DFT results

CuAl2Si2As5 [P1], temperature: 300 by HSE06 hybrid DFT → lattice thermal cond. κ_latt ∥ c (T = 300 K, HSE06, Boltzmann eq.) 21.77 W m-1 K-1
MgAlB4 [Cmmm], (021) face by r2SCAN meta-GGA → specific surface energy 1.88 J m-2
LiNiAl2 [Fm-3m] by r2SCAN meta-GGA → density 4.00 g/cm3, energy relative to the most stable decomposition products -15 meV atom⁻¹, E_coh per atom 3.83 eV/atom, total DOS at the Fermi energy 0.25 per eV per atom
LiAg2O3 [Pmmn] by r2SCAN meta-GGA → E_form -0.60 eV/atom
HfTi3Nb2Sb2 [Pmm2] by DFT (PBEsol) → mean atomic volume 18.0 Å³ per atom
Au2SbAsTe2 [Cc], temperature: 600, bands: hse06, carriers: holes, doping: 19 by AMSET without the carriers' screening of phonons (r²SCAN's bands fitted to HSE06's, with spin-orbit coupling) → hole POP scattering rate at 600 K (undoped crystal) 14.1 per ps, Seebeck coefficient calculated with AMSET at 600 K and a hole concentration of 10¹⁹ cm⁻³ 417 μV/K
PdPtBe4 [Pmn21] by r2SCAN meta-GGA → density 9.06 g/cm3, energy relative to the most stable decomposition products 37 meV atom⁻¹, E_coh per atom 4.69 eV/atom, total DOS at the Fermi energy 0.23 per eV per atom
ErWB4 [Pbam], temperature: 300 by Boltzmann equation in r²SCAN → r2SCAN direction-averaged lattice thermal conductivity κL at 300 K 36.0 W m-1 K-1, lattice contribution to the thermal conductivity along the least conducting axis at 300 K, calculated by solving the BTE with the r²SCAN functional 31.10 W m-1 K-1, κL,max/κL,min at 300 K (r2SCAN, BTE) 1.33, mean relative phonon linewidth at 300 K (BTE, r2SCAN) 0.35 %, wave-like tunneling fraction of the lattice thermal conductivity at 300 K from the Boltzmann transport equation with r2SCAN 0.79 %
BeP2 [P21/c] by HSE06 hybrid DFT → calculated VBM–CBM gap 1.73 eV
LiLa3Y3Al3Se14 [P3] by Meep, on r²SCAN+rVV10 with the gap of HSE06 → flat-lens zone efficiency at λ = 532 nm 80 %
Ba3Ir [Cmcm], (021) face by r²SCAN+rVV10 → specific surface energy 0.28 J m-2
MgZn2P2 [P-3m1], temperature: 600, bands: hse06, carriers: electrons, doping: 19 by AMSET without the carriers' screening of phonons (r²SCAN's bands fitted to HSE06's, with spin-orbit coupling) → μn at 600 K from AMSET 74 cm²/Vs, AMSET electron mobility along the second-best axis at 600 K 75 cm²/Vs, fraction of electron scattering due to polar phonons in the pure crystal at 600 K 95 %, inverse electron lifetime due to polar phonons in the impurity-free crystal at 600 K 91.8 per ps, electron mobility at n = 10¹⁹ cm⁻³ and 600 K (AMSET) 67 cm²/Vs, AMSET n-type conductivity at 600 K for n = 10¹⁹ cm⁻³ 107 S/cm
SrZnO2 [Pnma] by Boltzmann equation in r²SCAN → wave-like tunneling fraction of the lattice thermal conductivity at 300 K from the Boltzmann transport equation with r2SCAN 6.30 %, κL,max/κL,min at 300 K (r2SCAN, BTE) 1.66, lowest directional κL at 300 K (r2SCAN) 3.90 W m-1 K-1, mean relative phonon linewidth at 300 K (BTE, r2SCAN) 2.70 %, isotropic average of the lattice thermal conductivity tensor at 300 K (Boltzmann transport, r2SCAN meta-GGA) 5.22 W m-1 K-1
Lu2Y2C3 [I213] by r2SCAN meta-GGA → E_form -0.43 eV/atom
GeTe2S8O18F6 [P-1] by HSE06+D3 → calculated minimum direct band gap 2.13 eV, density 2.85 g/cm3, energy relative to the most stable decomposition products 32 meV atom⁻¹
CoWTe4 [P21/m] by r²SCAN+rVV10 → E_form -0.11 eV/atom
MgNi [Pm-3m], (210) face by r2SCAN meta-GGA → specific surface energy 1.61 J m-2
cubic inverse perovskite Ca3GeO, temperature: 300, doping: 18 by r2SCAN meta-GGA → electron conductivity effective mass at n = 10¹⁸ cm⁻³ and 300 K 0.12 m_0, complexity factor Nv*K* at 300 K for electron doping of 10¹⁸ cm⁻³ 3.4, doping-optimized n-type power factor at 300 K for a 10 fs scattering time 4.6 μW/(cm K²), best-axis power factor S²σ at optimal electron doping at 300 K for a relaxation time of 10 fs 4.6 μW/(cm K²), conductivity effective mass mc* at a hole concentration of 10¹⁸ cm⁻³ and 300 K 0.11 m_0, hole complexity factor at p = 10¹⁸ cm⁻³ and T = 300 K 5.0
FeNi6Cu [Fm-3m] by r2SCAN meta-GGA → E_form -0.03 eV/atom
CaAg11Al [C2/m] by r2SCAN meta-GGA → mean atomic volume 18.7 Å³ per atom
Pd9S8 [Fm-3m] by DFT-LDA → density 6.76 g/cm3, energy relative to the most stable decomposition products 258 meV atom⁻¹, total DOS at the Fermi energy 1.09 per eV per atom
Na2SnGeI3Br3 [R3] by DD-r²SCANH with spin-orbit coupling → offset of the lowest direct gap above the band gap computed with DD-r²SCANH 0.00 eV
Mg31ZnO32 [P4/mmm], (110) surface by r2SCAN meta-GGA → specific surface energy 1.08 J m-2
LiWAs [F-43m] by r²SCAN+rVV10 → E_form 0.33 eV/atom